HSE06 predicts that a V_O + NH complex near the a-SiO₂/a-InGaZnO₄ interface (depth in a-SiO₂ = 0.3 Å, relative to interface 1) (remark: one site in one model; the passivant doesn't stay bonded at the defect) has a total spin magnetization in charge state +6 of 0.00 μB.